Calculations on Sc2CuAl in Fm-3m with r²SCAN+rVV10 yield an energy of formation of -0.3 eV per atom.
With r²SCAN+rVV10, from the optical spectrum, we obtain for ThYSb₂Te₂ in No. 99 a plasma energy of the free electrons of 4.41 eV.
With rev-vdW-DF2, we obtain for Zn₃NaK₂P₃ in No. 189 a density of 3.11 g/cm³ and an energy above competing phases of 25 meV/atom.
With r²SCAN, we obtain for BaPb2O3 in R-3m a mean electron mass of 0.41 electron masses.